First-principles data

Cu1 Ga3 P2 Se2 (Fmm2), temperature: 600, bands: hse06, carriers: holes, doping: 19
functional: AMSET without the carriers' screening of phonons (r2SCAN's bands fitted to HSE06's, with spin-orbit coupling)
share of polar phonons in the pure crystal's scattering of holes at 600 K: 87 %
rate at which polar phonons scatter holes in the pure crystal at 600 K: 63.0 per ps
Seebeck coefficient with 10¹⁹ holes per cm³ at 600 K by AMSET: 377 μV/K